* HfO2 (Pca21), substitutional C on the O site complexed with an interstitial H atom, charge -3, at a 4-fold site of O, C1 symmetry, atom: the defect's C, with 4 Hf as neighbours: r²SCAN largest eigenvalue of the on-site force-constant matrix (all other atoms held fixed) 28.4 eV/Å², on-site IFC (intermediate axis, other atoms fixed) 23.0 eV/Å², on-site IFC (softest axis, other atoms fixed) 19.8 eV/Å²
* diamond cubic Si (Fd-3m), Ge on Si's site next to interstitial C, charge -1, Cs symmetry, atom: the defect's C, with 3 Si as neighbours: r²SCAN largest eigenvalue of the on-site force-constant matrix (all other atoms held fixed) 36.5 eV/Å², on-site IFC (intermediate axis, other atoms fixed) 25.3 eV/Å², on-site IFC (softest axis, other atoms fixed) 1.95 eV/Å²
* 4H-SiC, substitutional F on the C site complexed with substitutional N on the C site, 4H polytype, charge 0, C1 symmetry, atom: the defect's F, with 2 Si as neighbours: r²SCAN largest eigenvalue of the on-site force-constant matrix (all other atoms held fixed) 27.1 eV/Å², on-site IFC (intermediate axis, other atoms fixed) 10.4 eV/Å², on-site IFC (softest axis, other atoms fixed) 4.63 eV/Å²
* beta-Si3N4, substitutional C on the Si site complexed with substitutional Mg on the Si site, charge -2, C1 symmetry, atom: the defect's C, with 3 N as neighbours: r²SCAN (remark: further local modes may be missing) largest eigenvalue of the on-site force-constant matrix (all other atoms held fixed) 61.9 eV/Å², on-site IFC (intermediate axis, other atoms fixed) 44.9 eV/Å², on-site IFC (softest axis, other atoms fixed) 15.0 eV/Å²
* alpha-quartz SiO2 (P3221), substitutional B on the Si site complexed with substitutional Ga on the Si site, charge -1, C1 symmetry, atom: the defect's B, with 4 O as neighbours: r²SCAN largest eigenvalue of the on-site force-constant matrix (all other atoms held fixed) 32.9 eV/Å², on-site IFC (intermediate axis, other atoms fixed) 24.2 eV/Å², on-site IFC (softest axis, other atoms fixed) 17.7 eV/Å²